First-principles data

Calculations on AlCdSSb (R3m, no. 160) with AMSET without the carriers' screening of phonons (r2SCAN's bands fitted to HSE06's, with spin-orbit coupling) yield a polar optical phonon (POP) fraction of intrinsic electron scattering at 900 K of 97 %, a best-to-worst-axis S²σ ratio at 900 K from AMSET, at the electron concentration that maximizes the best-axis S²σ of 1.4, a maximum n-type power factor along the best axis at 900 K (AMSET) of 9.0 μW/(cm K²), an AMSET n-type conductivity at 900 K for n = 10¹⁹ cm⁻³ of 102 S/cm and a μ_n from AMSET at 900 K and 10¹⁹ electrons/cm³ of 64 cm² V⁻¹ s⁻¹.
With DFT-r2SCAN, we obtain for CuInTi (P6₃/mmc, no. 194) a highest magnetic moment on any atom of 0.73 μB, a J_s of 0.00 T, a magnitude of the spin polarisation of the Fermi-level density of states of 0.00 % and an energy change from FM to the most stable non-FM ordering of -14 meV per magnetic atom.
With at 0 K, r2SCAN, we obtain for AgBCd₂S₄ (Pmn2₁, no. 31) a largest clamped electro-optic coefficient of 2.91 pm/V, a largest n³r at constant strain of 45.0 pm/V and a clamped (n³r/ε)_max with ε along the field of 4.68 pm/V.
Calculations on Ni₄Sn (Imma, no. 74) with DFT-r2SCAN yield a highest magnetic moment on any atom of 0.46 μB, a J_s of 0.27 T, a magnitude of the spin polarisation of the Fermi-level density of states of 39 % and an energy change from FM to the most stable non-FM ordering of 6 meV per magnetic atom.